DFT results

## Si (silicon), Ir_{Si}, charge 0, spin 1/2, about C3v symmetry, nucleus: Si with 1 Ir at 2.31 Å and 3 Si at 2.35 to 2.39 Å, 2.31 Å from the atom with the most spin, mean of 3 alike
PBEsol on HSE06 geometries results
remark: rough, as it's sensitive to the k-mesh; the isotropic part lacks core polarization
A_iso(²⁹Si): -4.18 MHz
²⁹Si dipolar hyperfine coupling T (A∥ = a_iso + 2T): -2.21 MHz

## 3C-SiC (F-43m), interstitial C, 3C polytype, charge +1, spin 1/2, about D2 symmetry, nucleus: Si with 4 C at 1.83 to 1.87 Å, 1.83 Å from the atom with the most spin, mean of 4 alike
HSE06 results
remark: the isotropic part lacks core polarization
A_iso(²⁹Si): -48.8 MHz
²⁹Si dipolar hyperfine coupling T (A∥ = a_iso + 2T): -4.90 MHz

## β-silicon nitride, Au_{Si}, charge 0, spin 1/2, about C1 symmetry, nucleus: Si with 4 N at 1.69 to 1.74 Å, 1.69 Å from the atom with the most spin, the lower in isotropic coupling's size of 2 such
PBEsol on HSE06 geometries results
remark: the ground state is unsure; the isotropic part lacks core polarization
A_iso(²⁹Si): 5.35 MHz
²⁹Si dipolar hyperfine coupling T (A∥ = a_iso + 2T): -1.33 MHz

## α-quartz silica (P3221), Ag_{i}, charge 0, spin 1/2, about C2 symmetry, nucleus: Si with 4 O at 1.63 to 1.71 Å and 1 Ag at 2.46 Å, 2.46 Å from the atom with the most spin
DD-PBE0 on HSE06 geometries results
remark: this charge is never the stable one; the isotropic part lacks core polarization
A_iso(²⁹Si): -234 MHz
²⁹Si dipolar hyperfine coupling T (A∥ = a_iso + 2T): -17.4 MHz